PET-OMat-S+D3(BJ) (machine-learned potential) gives orthorhombic CdSbS<sub>2</sub>Cl [Pnma, #62] an E<sub>f</sub> of -0.75 eV/atom.
MACE-MPA-0 (machine-learned potential) gives K2TaNbO6 [P4/mmm] an E<sub>f</sub> of -2.70 eV/atom.
DFT (PBE) gives sinoite (Si<sub>2</sub>N<sub>2</sub>O) an E<sub>f</sub> of -1.63 eV/atom. Measurements on Si2N2O (Cmc21) find a formation enthalpy of -925 kJ/mol (sinoite, 298.15 K).
DFT (PBEsol) predicts that orthorhombic W<sub>3</sub>Mo<sub>2</sub>Si<sub>10</sub> [Fmmm, #69] has an E<sub>f</sub> of -0.51 eV/atom.